[SevenNet-0 (machine-learned potential)] Pb2CoZnO2Se2 (No. 156) (remark: not the ground state): compression modulus = 46 GPa
[PBEsol+D3] BaSrBiF (No. 129): compression modulus = 32 GPa
[DFT (PBEsol)] Sc2InAlN4 (No. 156): compression modulus = 153 GPa
[DFT (PBEsol)] HfTaNb (Imma): compression modulus = 162 GPa